Computed values

Calculations on C adlayer on the Mo(111) surface (slab area 1.2 × 10⁻¹⁴ cm² per cell) with optB88-vdW//rev-vdW-DF2 (remark: lies above a mixture of thinner and denser layers in rev-vdW-DF2) yield an E_form per adsorbate (mean, 3.3 nm⁻², reference states CH4(g), H2(g)) of 1.17 eV.
With RPBE, we obtain for tungsten disilicide (space group I4/mmm, #139) (C11b, uniaxial strain ⊥ (100), transverse lattice vectors fixed) (remark: not checked against measurements; in r2SCAN an instability sets in before the peak) an ideal strength with lateral strains fixed at zero (first peak in true stress) of 40.0 GPa and an engineering tensile strain at peak stress of 21 %.
With r²SCAN, we obtain for a Cl_i center in trinickel aluminide (space group Pm-3m, #221) (preferred site, Cl with 6 Ni nearest neighbors, HCl as Cl source and H2 as by-product) (remark: not checked against measurements; run without spin, though r2SCAN would give the crystal moments; the small cell strains the interstitial, raising its energy) an energy of solution ΔE_sol (ZPE not included) of 5.09 eV and an E_sol (with ZPE) of 5.11 eV.
With HSE06 + one-dimensional multiphonon theory, we obtain for a N_O center in monoclinic hafnium oxide (space group P21/c, #14) (O site surrounded by 3 Hf atoms averaging 2.08 Å away, m_tot(q = +3) = 0 μB, m_tot(q = +2) = 1 μB, q = +2 not in its ground-state configuration) (remark: one charge is never the lowest (negative U); a lower electronic state was found; the carrier changes its orbital on the way; one vibration describes it poorly; from an extrapolated curve; near or past the s-wave limit, so it only shows fast capture; such values missed their lab check badly, and real capture can be far faster) an electron trapping cross-section at 300 K, direct multiphonon mechanism, trap charge +3 before capture of 7.3e-13 cm², an electron trapping cross-section at 150 K, direct multiphonon mechanism, trap charge +3 before capture of 1.6e-12 cm², an electron trapping cross-section at 450 K, direct multiphonon mechanism, trap charge +3 before capture of 4.3e-13 cm², an electron capture coefficient Cn at 300 K by direct multiphonon capture, initial charge state +3 of 6.8e-06 cm³/s and an Eσ for electron capture near 300 K, initial charge state q = +3 of -0.03 eV.
Calculations on the aqueous cleavage of the Si-N bond of Si(NH2)2F-NHSiH3 (a cluster model of silicon nitride) by HO2⁻ (keeping its O-O bond) (3 extra explicit H2O, [etchant] = 1 M, associative pathway) with r2SCAN-D4/SMD//B3LYP-D4 (remark: this method missed its lab check; probably overstates the barrier, as another protonated group would leave first; ωB97M-V's Si-N barriers are far below those from measured etch rates) yield a largest free energy barrier at 25 °C measured from the reactants or any preceding on- or off-pathway minimum of 48.9 kJ/mol and a log10 of the reaction rate per bond in 1/s from the Eyring equation at 25 °C with 1 M etchant of 4.2.
Calculations on a Ti_Cd center in cubic cadmium sulfide (space group F-43m, #216) (μi = μi(pure element) for every species) with rev-vdW-DF2 with HSE06 band edges (remark: not checked against measurements) yield a formation energy with the Fermi level at midgap of -1.50 eV and a favored charge state for the Fermi level at the gap center of 2 e.
With LAK on r2SCAN geometries, we obtain for a Zn atom (bonded to 4 O; 2.92 Å from the defect) at an O vacancy (charge 0; the missing O was bonded to 1 In, 1 Ga and 2 Zn; nearest metals Zn at 1.7 Å, Ga at 1.8 Å, Zn at 2.3 Å, In at 2.4 Å and Zn at 2.9 Å) in amorphous InGaZnO4 cooled from the melt at 3 K/ps (remark: such values missed their lab check; a learned potential made the glass) a nuclear quadrupole coupling constant C_Q of ⁶⁷Zn of -20.8 MHz.
With PBEsol on r2SCAN+rVV10 geometries, we obtain for N in place of O at the 180° domain wall on (010) in polar orthorhombic (Pca21) HfO2 (with the tetragonal pattern reversed and the polar layers in register, which is locally Pbca, charge -1, defect at (0.25, 0.25, 0.25) of the non-polar parent's cell, 4-fold O site, one defect per 53 Å² of wall, wall moving with oxygen crossing the cation plane) (remark: not checked against measurements; uncorrected for its images' field, which can attract the wall) an Ea for the wall step through the defect, easier direction of 0.837 eV, an energy barrier for the domain wall to step through the defect in the harder direction of 0.844 eV, an overall migration barrier of the domain wall past the defect in the easier direction of 0.908 eV and an overall activation energy for the domain wall to cross the defect, harder direction of 0.912 eV.
Calculations on CH2C(OH)CHCO on Ru(0001) with optB88-vdW//rev-vdW-DF2 (remark: the same calculation in rev-vdW-DF2 missed its lab check on binding energies) yield a harmonic ΔG_ads at 200 °C, 10 Pa of -1.84 eV, a harmonic ΔG_ads at 300 °C, 10 Pa of -1.52 eV and a harmonic ΔG_ads at 400 °C, 10 Pa of -1.20 eV.
With PBEsol on r2SCAN+rVV10 geometries, we obtain for a wurtzite Al0.67Sc0.33N(0001) thin-film capacitor with its top and bottom Al(111) electrodes shorted together (8 cation planes thick, ordered alloy with zigzag chains of the rarer cation, fcc Al strained to fit the film, abrupt single-domain model, with 1/3 H added for each outermost cation at its top interface, polarized away from the top interface) (remark: the same calculation in HSE06 missed its lab check; an electrode reconstructed) an EC − EF at the interface that the polarisation points away from of 0.78 eV, a conduction-band offset from the electrode Fermi level (P toward the interface) of 0.91 eV, an EF − EV at the interface that the polarisation points away from of 2.09 eV and a hole barrier height for polarization directed toward the interface of 1.96 eV.
With scalar-relativistic Hartree-Fock, we obtain for an isolated pair of neutral Xe and Hg atoms (lowest electronic state found, relative to the separate atoms) (remark: not checked against measurements) an interaction energy ΔE_int at 0.9 Å of 595.8 eV, an interaction energy ΔE_int at 1 Å of 380.0 eV, an interaction energy ΔE_int at 1.1 Å of 244.8 eV, an interaction energy ΔE_int at 1.2 Å of 160.2 eV, an interaction energy ΔE_int at 1.3 Å of 106.9 eV and an interaction energy ΔE_int at 1.4 Å of 72.62 eV.
Calculations on a surface Si atom (bonded to 3 N, and to O of the adsorbate; 1.9 Å below the adsorbate-free surface's top heavy atom) beside adsorbed atomic O on non-crystalline Si3N4 functionalized with NH2 at 4.3 groups/nm² and NH at 4.3 groups/nm² (adsorbate coverage of 0.86 per nm²) with r2SCAN+rVV10 (remark: one small patch, and a learned potential made the glass; the surface is metastable, as it has a lower form; a bond of the surface opens) yield a shortest Si-N bond distance of 1.72 Å, a longest Si-N bond distance of 1.76 Å and a Si–O bond length to the adsorbate of 1.67 Å.
Calculations on Al_Si-F_O in low quartz (silica) (charge +1, spin 1/2, about C1 symmetry, nucleus: O with 2 Si at 1.60 to 1.63 Å, 2.53 Å from the atom with the most spin) with HSE (remark: HSE06, which gave the structure, may spread the hole too far) yield a smallest-magnitude principal value of the ¹⁷O hyperfine tensor of 4.29 MHz, a ¹⁷O principal hyperfine coupling constant (middle by magnitude) of 4.39 MHz, a principal component of A(¹⁷O) with the largest absolute value of -41.3 MHz and a core correction A1c to the ¹⁷O Fermi-contact hyperfine coupling of 12.6 MHz.
Calculations on the reaction MoCp(NH)* → Mo(Cp)* + NH* on Mo/N-terminated β-Mo2N(001) with harmonic transition-state theory on RPBE//rev-vdW-DF2 yield a log10 k_fwd (s⁻¹) at 200 °C of 2.7, a log10 k_fwd (s⁻¹) at 300 °C of 4.6, a log10 k_fwd (s⁻¹) at 400 °C of 5.9 and a log10 of the backward rate constant in site⁻¹ s⁻¹ at 300 °C and unit coverages of 8.0.
With r2SCAN with spin–orbit coupling + Boltzmann transport with a constant mean free path, we obtain for body-centered cubic tantalum (cell and coordinates from the r²SCAN meta-GGA) (remark: not checked against measurements) an orbital MR (B ⊥ I, Bλ = 100 T nm, three-axis average) of 0.14 %, an orbital MR (B ⊥ I, Bλ = 1000 T nm, three-axis average) of 9.2 %, an orbital LMR at B × MFP = 100 T nm (mean of three axes) of 0.058 % and an orbital LMR at B × MFP = 1000 T nm (mean of three axes) of 2.5 %.
With r2SCAN+rVV10 on rescaled PBEsol geometries, we obtain for the close-packed B-type step (triangular microfacet) on the (111) surface of scandium trialuminide (L12 structure, unreconstructed, one layer high) (remark: this method missed its lab check) a ratio of step energies (this one's per length to that of the A step (close-packed, with a square microfacet)) of 1.31.